First-principles data

## InGaZnO4 (amorphous), Zn atom (bonded to 4 O; 2.83 Å from the defect) at an O vacancy (charge 0; the missing O was bonded to 1 In and 3 Zn; nearest metals Zn at 1.6 Å, In at 1.7 Å, Zn at 1.8 Å, Zn at 2.8 Å and Zn at 3.3 Å)
LAK on r²SCAN geometries results
remark: such values missed their lab check; a learned potential made the glass; includes a lasting rearrangement of the glass
⁶⁷Zn NMR quadrupolar coupling parameter C_Q: -18.0 MHz